Within r2SCAN, amorphous indium gallium zinc oxide (In:Ga:Zn = 2:1:2 in atomic ratio) with interstitial oxygen (charge -1, with O bonded to Zn at 1.98 Å, In at 2.11 Å, In at 2.12 Å, Zn at 2.13 Å) (remark: a learned potential made the glass) is found to have a Bader charge of that O of -1.28 e.

Mg3Au in P-3c1 (r2SCAN structure) was studied in r2SCAN, where its mean Fermi velocity equals 9.65 ×10⁵ m/s.

Within r²SCAN ΔSCF on r²SCAN+rVV10 geometries, a surface Hf atom (bonded to 6 O and H, and to C of the adsorbate; 1.8 Å below the adsorbate-free surface's top heavy atom) beside the adsorbed product of the step O-H* + Hf(MeCp)2Me(OMe) → O-Hf(MeCp)Me(OMe)* + MeCpH on hydroxylated monoclinic HfO2(-111) surface (2.3 terminal OH/nm², 2.3 bridging OH/nm²) (areal coverage of 0.76 per square nanometer) (remark: its lab check passed, but had no case like this; its calibration, in a metal, may not carry over; the product may have lower forms; less sure for a transition metal in a compound) is found to have a core-level Hf 4f7/2 binding energy (from the vacuum level of the adsorbate-free surface, calibrated to one measured line) of 21.47 eV.

An O atom (neighbours Ga at 1.80 Å (which has 4 O), Zn at 1.93 Å (5 O), In at 2.10 Å (6 O)) in amorphous InGaZnO4 (cooled at 270 K/ps) (defect-free, quenched sample 2, 1 eV broadening, energy scale calibrated to ZnO's measured peak) was studied in r²SCAN with half a core hole (remark: not checked against measurements; a learned potential made the glass), where its peak cross-section of the O K-edge absorption (1st of 2 peaks) equals 1.11 Mb and its peak cross-section of the O K-edge absorption (2nd of 2 peaks) equals 0.65 Mb.